DFT results

Compound, Symmetry, Method, Lowest photon energy hν with α ≥ 10 μm⁻¹ [eV], Optical reflectivity at a wavelength of 589 nm [%], Real part of the complex refractive index at 589 nm, Optical extinction coefficient at a wavelength of 589 nm, Real part of the complex refractive index at 193 nm, Optical extinction coefficient at a wavelength of 193 nm
Sc2InAlN4, Pm, GGA-PBEsol, 3.363, 23.44, 2.877, 0.011, 2.107, 2.070